1. SrHfO3 perovskite with combined Bi_Sr and K_Sr substitution (1 and 1 per 8 f.u.), min-energy config. found, stress = 0, SG Pm: HSE06 on r2SCAN+rVV10 geometries (remark: not checked against measurements) calculated VBM–CBM gap 5.6 eV
2. amorphous HfO2, one triplet O2 molecule, at one cell's lowest site, centred 2.2 Å from the nearest atom of the undisturbed glass, closest contact O to O 2.45 Å: rev-vdW-DF2 on r2SCAN+rVV10 geometries (remark: not checked against measurements; a learned potential made the glass; the search can miss sites where the gas takes an electron or reacts) E(host + dissolved gas) − E(host) − E(free gas) 1.01 eV
3. amorphous SiO2 with 4.1 OH per nm², band of the wag of CH2 bonded to two C (one mode per cell) at the reacting site before the step O-H* + O-Si(nPr)Cl2* → (O)2Si(nPr)Cl* + HCl (earlier: Si(nPr)Cl3 binds at O-H and loses Cl as HCl), 1.5 nm² cell: rev-vdW-DF2 (remark: such values missed their lab check in r2SCAN+rVV10; one small patch, and a learned potential made the glass) harmonic frequency ω 1319 cm-1
4. ZnO, Pt(Zn), charge -1, spin 1/2, about Cs symmetry, nucleus: Zn with 4 O at 1.96 to 1.97 Å, 5.02 Å from the atom with the most spin: r2SCAN on HSE06 geometries ⁶⁷Zn electric quadrupole coupling e²qQ/h 0.92 MHz, Voronoi spin population of the atom 0.005 electrons
5. vitreous SrTiO3, reaction Ti-O + H2 → Ti-H + H-O of one molecule with one Ti-O bond, at one 1.8 Å bond picked as typical, with the attacked Ti bonded to 4 O, and the leaving O to 1 Ti and 4 Sr at angles of 83°, 86°, 106° and 120° to the bond: transition-state theory on r2SCAN+rVV10 (remark: not checked against measurements; a learned potential made the glass; other bonds change too; may be several orders of magnitude too high; the search is unsure in glasses with a metal; reducing the cations instead may be far more favourable; the attacked bond doesn't fully break; no tunnelling or back reaction) log10 rate coefficient (s⁻¹, molecule already at the bond, 25 °C) -19.5, common logarithm of the rate per bond in s⁻¹ at sorption equilibrium with 1 bar of gas at 25 °C -23.7
6. (2×2)-O/Ru(0001), 0.25 ML in hcp hollow sites, gain peak (mostly the rock of CH3 bonded to N; the highest in wavenumber of 3 such) in the infrared difference spectrum (after less before, reacting groups only, field normal to the surface, 20 cm-1 line width) of the step Ti(NMe2)4 → Ti(NMe2)3* + NMe2*, slab model with a cell area of 1.0 nm²: r2SCAN+rVV10 (remark: not checked against measurements; the product may have lower forms) IR intensity gain per cell, expressed as a single line of equal peak height 5.3 km/mol
7. amorphous In-Ga-O with In:Ga = 2:1, O atom (neighbours Ga at 1.89 Å (which has 5 O), Ga at 1.98 Å (5 O), In at 2.12 Å (5 O)), defect-free, melt-quenched sample 6: r²SCAN (remark: not checked against measurements; a learned potential made the glass) O 1s BE shift (initial state only) vs. mean O BE of the defect-free film -0.16 eV
8. aqueous [Mo(C5H7O2)(H2O)4]²⁺ ion, octahedral, quartet, ligand bound by 2 carbonyl O; ligand, in any protonation state: acetylacetonate: ωB97M-V/SMD//B3LYP-D4 with no outer waters IAO-derived charge on the molybdenum atom 1.53 e, intrinsic atomic orbital charge on the acetylacetonate ligand -0.35 e, average IAO charge per water ligand 0.20 e, most positive IAO partial charge among the hydrogen atoms 0.449 e, net spin population (α − β) on Mo 2.83
9. GaAs (F-43m) at 6.25% Ca occupancy of the Ga site (1.4×10²¹ Ca atoms per cm³), neutral dopants in a periodic supercell, undoped r2SCAN lattice parameters, without SOC: HSE06 on r2SCAN geometries (remark: not checked against measurements) hole Fermi energy measured down from the top of the valence band 0.251 eV, E_CBM − EF 1.596 eV
10. fivefold-coordinated site on the α-AlF3 (01-12) surface, ligand transfer F* + Zn(C2H5)2 → C2H5* + ZnF(C2H5), which hands C2H5 to a top Al atom (originally bonded to 5 F), in-plane supercell area: 1.92 nm2: transition-state theory on rev-vdW-DF2//r2SCAN+rVV10 (remark: r2SCAN+rVV10 missed its lab check on barriers; a lower path may exist; the products lie above the transition state) log10 of the rate constant (s⁻¹) from the adsorbed state at 150 °C 4.3, log10 of the rate constant (s⁻¹) from the adsorbed state at 250 °C 5.8, log10 of the rate constant (s⁻¹) from the adsorbed state at 350 °C 6.8
11. Si(111), with one OH on each top Si atom, band of the torsion of OH bonded to Si (mixed with the motion of the slab's own bonds; 5 modes per cell) at the reacting site before the step O-H* + HfCl4 → O-HfCl3* + HCl, 1.2 nm² cell: r2SCAN+rVV10 (remark: an idealized termination; less sure, as it couples to atoms that were held) harmonic freq. (intensity-weighted avg.) 316 cm-1, ν̃_harm with H replaced by ²H 252 cm-1
12. O diffusion along the Σ7 (111) twist grain boundary in fcc Cu: RPBE (remark: the same calculation in r2SCAN missed its lab check) diffusion activation energy along [3-2-1], including any defect formation 0.76 eV, diffusion activation energy along [14-5], including any defect formation 0.76 eV, activation energy in the easiest direction minus the bulk value 0.29 eV, ΔQ + E_seg for the direction of lowest activation energy, with ΔQ = Qgb − Q_bulk -0.37 eV
13. vitreous Si4O5N2, reaction Si-O + HBr → Si-Br + H-O of one molecule with one Si-O bond, single site chosen for a low-energy TS and product: bond length 1.64 Å, Si under attack bound to 3 O and 1 N, departing O bound to 2 Si with a bond angle of 94°: PBE0-D3(BJ) on r2SCAN+rVV10 geometries (remark: the same calculation in r2SCAN+rVV10 missed its lab check on reaction energies; a learned potential made the glass) ΔrE relative to the infinitely separated molecule and glass, negative if exoergic -0.49 eV
14. WF6 adsorbed on a bare amorphous Al2O3 slab, molecular adsorbate, areal density 0.90 nm⁻²: ωB97M-V//r2SCAN+rVV10 (remark: not checked against measurements; partly dissociated, with a bond stretched by over 18%; one small patch, and a learned potential made the glass; at best metastable, as a reacted form is lower in r2SCAN+rVV10) adsorption energy (negative if bound) -2.41 eV
15. TaCl* → Ta* + Cl* step on Al-terminated Al3Ta(110) carrying a preadsorbed aluminum density of 17.2 per nm², periodic surface cell of 1.4 square nanometres: rev-vdW-DF2 (remark: this method missed its lab check on clean surfaces' barriers; the surface itself rearranges; a lower path, on which other bonds change too, may exist) Ea from the adsorbed reactant 1.37 eV
16. amorphous phase of In-Ga-Zn-O with 1:4:1 cation stoichiometry, O atom (bonded to 3 In and 1 Ga; 3.11 Å from the defect) at interstitial H (charge -1; as H on metal; nearest metals In at 1.7 Å, Ga at 2.6 Å, In at 2.7 Å, Ga at 2.8 Å and Zn at 2.8 Å): r²SCAN (remark: not checked against measurements; a learned potential made the glass; usually not the lowest form at this charge; without the cell's charged background, about 0.2 eV higher per unit of positive charge; with the core hole its sign may differ) O 1s BE shift (initial state only) vs. mean O BE of the defect-free film 0.09 eV, O 1s binding energy shift in the initial-state approximation, relative to the same atom without the defect -0.08 eV
17. amorphous In-Ga-Zn oxide (In:Ga:Zn = 2:1:3), Zn atom (bonded to 4 O; 2.82 Å from the defect) at an O vacancy with one H 2.6 Å away (charge -1; as H on metal; the missing O was bonded to 3 In and 1 Zn; the metals nearest to the vacant site are In at 1.8 Å, Zn at 2.3 Å, In at 2.3 Å, In at 2.6 Å and Zn at 2.8 Å): r²SCAN (remark: such values missed their lab check; a learned potential made the glass; it may ionize in a larger cell; metals trap two of the electrons, and in HSE06 such forms are almost never as stable as charge +1) ⁶⁷Zn NMR quadrupolar coupling parameter C_Q 19.2 MHz, η (EFG) 0.58
18. amorphous In-Ga oxide (In:Ga = 3:1), O atom (bonded to 3 In and 1 Ga; 2.75 Å from the defect) at an O vacancy with one H 3.6 Å away (charge -1; as H on metal; the missing O was bonded to 3 In and 1 Ga; the metals nearest to the vacant site are Ga at 1.3 Å, In at 1.7 Å, In at 2.6 Å, In at 2.6 Å and In at 3.7 Å): HSE06 on r2SCAN geometries (remark: such values missed their lab check; a learned potential made the glass; metals trap two of the electrons, and in HSE06 such forms are almost never as stable as charge +1) ¹⁷O quadrupolar coupling constant C_Q 3.51 MHz
19. CHCCCHCHO* → CHCCCHCO* + H* on Rh(100): harmonic transition-state theory on optB88-vdW//rev-vdW-DF2 (remark: the same calculation in rev-vdW-DF2 missed its lab check on barriers) log10(kf/s⁻¹) at 200 °C 9.3, log10(kf/s⁻¹) at 300 °C 10.0, log10(kf/s⁻¹) at 400 °C 10.4, log10 kb (s⁻¹ per site, unit coverages) at 300 °C 5.7
20. amorphous In-Zn-O with In:Zn = 1:2, O atom (bonded to 2 In and 2 Zn; 2.71 Å from the defect) at an O vacancy holding two H (charge 0; as two H on metals; the missing O was bonded to 1 In and 3 Zn; nearest metals Zn at 1.9 Å, Zn at 2.0 Å, In at 2.1 Å, Zn at 2.7 Å and Zn at 2.9 Å): r²SCAN (remark: such values missed their lab check; a learned potential made the glass) ¹⁷O quadrupolar coupling constant C_Q -3.03 MHz, η (EFG) 0.52
21. monoclinic ZrO2, Mg(Zr), N↑ − N↓ equivalent to 2 μB at q = +2 and 1 μB at q = +1: DD-r2SCAN + one-dimensional multiphonon theory with HSE06 coupling (remark: the same atoms are lower as another defect; the host also self-traps holes; from an extrapolated curve; such values missed their lab check badly, and real capture can be far faster) direct nonradiative multiphonon hole capture cross section at room temperature, initial charge state +1 5.2e-17 cm²
22. ZrHfO4 in Pc, H(i)-F(O) complex, O site, 1 Hf + 2 Zr neighbours at a mean 2.11 Å, net moment 1 μB at charge +1 and 0 μB at charge 0, metastable form at charge 0: DD-r2SCAN (remark: one charge is never the lowest (negative U); such values missed their lab check) vertical absorption energy for exciting an electron from the defect at charge 0 to the conduction band 2.07 eV
23. bare Mo(110), reacted TiI4 (split into I3Ti (on Mo) and I (on Mo)), coverage 0.89 per nm²: r2SCAN on r2SCAN+rVV10 geometries (remark: other products may be lower) work function (WF) of the surface with the adsorbed species 3.66 eV
24. Ruddlesden-Popper Sr5Ti4O13 with 2 Sr replaced by K and 2 Ti replaced by Ta per 2 formula units, most stable ordering found, fully relaxed to zero stress, space group C2, a ≤ b in the undistorted Ruddlesden-Popper cell: LDA (remark: not checked against measurements; the cell is polar, so this may be a frozen ferroelectric's response; includes local shifts around the defects) ionic contribution to the polarization based on formal charges 3.0 μC/cm2
25. TiSi2(001) (Strukturbericht C54, clean surface), F atom (bonded to C, and to Ti of the surface) of intact adsorbed CH3F, surface coverage 0.64 nm⁻²: r2SCAN ΔSCF on r2SCAN+rVV10 geometries (remark: not checked against measurements; the thin slab distorts; the surface is metastable, as it has a lower form) F 1s binding energy shift relative to F bonded to C in gas-phase CH3F (work function of the adsorbate-free surface added) -1.26 eV, F 1s BE shift, initial-state part (adsorbate-free surface WF added, reference: F bonded to C in gas-phase CH3F) 2.06 eV, electronic relaxation part of the work-function-corrected fluorine 1s XPS shift vs. F attached to C in CH3F vapour (Φ of the adsorbate-free surface added) -3.32 eV
26. GaN, H(i)-Mn(Ga) complex, most favourable atomic arrangement for each defect charge: DD-r2SCAN (remark: the pair may not be bound; not checked against measurements) relaxation volume ΔV_rel of the +2 charge state, Fermi energy at the valence band edge 7.5 Å³, Ω_rel for q = +2 with EF at the conduction-band minimum 19.6 Å³, strain derivative of the defect formation energy, dE_f/dε, for biaxial tension in the (001) plane, q = +2, EF at the VBM -133 meV/%, first derivative of the defect formation energy with respect to tensile strain, [100] uniaxial stress, q = +2, Fermi level pinned at the top of the valence band -45 meV/%
27. a single Bi adatom at a B step (with a triangular microfacet) of Zn(0001): r2SCAN+rVV10 (remark: this method missed its lab check on metal adatoms; the adatom is metastable, as it's lower once it enters or rearranges the surface) ΔE_ads at the bottom of the step, from the free atom (negative for exothermic adsorption) -2.760 eV
28. a-InGaZnO4 terminated by OH at an areal density of 6.9 nm⁻², band of the O-H stretch of OH bonded to two Zn (one mode per cell) at the reacting site before the step O-H* + AlMe3 → O-AlMe2* + CH4, slab model with a cell area of 1.2 nm²: rev-vdW-DF2 (remark: one small patch, and a learned potential made the glass) average length of the bonds undergoing the stretching vibration 0.982 Å
29. interstitial H near the HfO2/Ga-terminated GaAs(001) interface, 0.7 Å into the amorphous HfO2 from interface 2, the lower cation-terminated (001) face of GaAs against HfO2, bonded to 1 O at charge +1, bonded to 1 O at charge -1: HSE (remark: one site in one model; one charge is only metastable; the H stays a proton, with its electrons on the stack's own atoms; this method missed its lab check) thermodynamic charge transition level ε(+1/0) referenced to the GaAs valence band maximum 1.86 eV, E_CBM(GaAs) − ε(+1/0) -0.61 eV, Fermi level above the amorphous HfO2 VBM at which charge states +1 and 0 have equal formation energy 4.05 eV, trap depth below the conduction band of amorphous HfO2, +1/0 transition 1.50 eV, thermodynamic charge transition level ε(+1/-1) referenced to the GaAs valence band maximum 1.47 eV, E_CBM(GaAs) − ε(+1/-1) -0.23 eV
30. vitreous Y2Si2O7, reaction Si-O + NH3 → Si-NH2 + H-O of one molecule with one Si-O bond, one site chosen for a low-lying TS, bond length 1.61 Å, attacked Si neighbors: 4 O, leaving O neighbors: 1 Si + 2 Y, angles to the bond: 88°, 141°: rev-vdW-DF2 on r2SCAN+rVV10 geometries (remark: barely checked against measurements; a learned potential made the glass; other bonds change too; probably about 0.2 eV too low, to judge by coupled cluster on molecules; the search is unsure in glasses with a metal; the highest of 2 saddles; the attacked bond doesn't fully break) barrier height ΔE‡ relative to the infinitely separated molecule and glass 0.45 eV
31. F-terminated Ge(100)-(2×1) (one F per dimer atom), etch step (*Ge)2(*GeF)GeF + H2O(g) → (*Ge)2(*GeF)Ge(OH) + HF(g) (H2O replacing F), lateral cell size: 1.28 nm²: r2SCAN+rVV10 change in the slab's outward dipole per simulation cell on going from the unreacted surface to the saddle point 0.40 e Å, Hirshfeld charge at the saddle point on the Ge atom taking part in the reaction 0.22 e, Hirshfeld charge at the saddle point on the F atom taking part in the reaction -0.29 e, Hirshfeld charge at the saddle point on the O atom taking part in the reaction -0.15 e, Hirshfeld charge at the saddle point on the H atom taking part in the reaction 0.14 e, outward surface dipole change per cell from before to after the step, with any gas-phase product removed 0.26 e Å
32. interstitial H near the interface of HfSiO4 on Si(001), 7.9 Å into the Si from interface 2, the lower (001) face of Si against HfSiO4, bonded to 2 Si at charge +1, bonded to 1 Si at charge -1: HSE (remark: one site in one model) net spin magnetic moment in charge state +1 0.00 Bohr magnetons, d_min of the H atom (bond to Si, q = +1) 1.588 Å, net atomic charge on the H atom from IAO population analysis, charge state +1 -0.14 e